Computed values

Q: What does HSE06 on r²SCAN geometries give for an O atom (bonded to 2 In and 1 Zn; 2.64 Å from the defect) at interstitial H (charge +1; as a hydroxyl; nearest metals Zn at 2.2 Å, Ga at 2.4 Å, In at 2.7 Å, Ga at 2.8 Å and In at 2.9 Å) in amorphous-phase InGaZnO<sub>4</sub> (remark: such values missed their lab check; a learned potential made the glass)?
A: The quadrupole coupling C_Q of ¹⁷O is 4.38 MHz.